| Formula | Space group | System | Method | Result | lab value |
|---|---|---|---|---|---|
| LaFe₃Si₂ | P6/mmm, No. 191 | - | r2SCAN meta-GGA | ρ_calc 6.48 g/cc; energy above the convex hull of competing phases 155 meV atom⁻¹; cohesive energy Ec 4.84 eV per atom; D(EF) 0.65 per eV per atom | - |
| Nb5N8 | Cmm2 | (100) surface | r2SCAN meta-GGA | workfunction 4.24 eV | - |
| InBrCl₂ | C2/m, No. 12 | - | HSE06 hybrid DFT | computed electronic band gap 4.20 eV | - |
| Tc₃Pd₄ | P6₃/m, No. 176 | - | r2SCAN meta-GGA | computed electronic band gap 0.00 eV | - |
| CsLa₂CuSe₄ | Cmcm, No. 63 | - | HSE06 hybrid DFT | computed electronic band gap 1.88 eV | - |
| Hf₂V₂C₃As | P6₃/mmc, No. 194 | - | DFT (PBEsol) | ρ_calc 9.93 g/cc; energy above the convex hull of competing phases 63 meV atom⁻¹; D(EF) 0.57 per eV per atom | - |
| Cu2NiSn | Pmmn | - | r2SCAN meta-GGA | ρ_calc 9.43 g/cc; energy above the convex hull of competing phases 88 meV atom⁻¹; cohesive energy Ec 3.95 eV per atom; D(EF) 0.39 per eV per atom | - |
| tristrontium diphosphide | Ia3̄, No. 206 | - | r2SCAN meta-GGA | ρ_calc 2.99 g/cc; energy above the convex hull of competing phases -25 meV atom⁻¹; cohesive energy Ec 3.69 eV per atom | Sr3P2 (phase not stated): density 2.68 g/cm³ |
| As₂OS₂ | P2₁/c, No. 14 | (010) surface, against: water | r2SCAN+rVV10 | semilocal ionisation potential IP = E_vac − EV 6.01 eV; E_vac − E_CBM (semilocal DFT) 3.48 eV | - |
| trisodium arsenide | P6₃cm, No. 185 | start: r²SCAN | G0W0 from r2SCAN | minimum direct band gap Eg (G0W0 on r2SCAN) 1.18 eV; minimum direct gap minus fundamental gap from G0W0 on top of r2SCAN 0.00 eV | - |
| thorium ditelluride | P3̄m1, No. 164 | - | r2SCAN+U+rVV10 | heat of formation -1.35 eV per atom | - |
| magnesium chromate(VI) | Pnma, No. 62 | - | r2SCAN meta-GGA | bulk elastic modulus 34 GPa | - |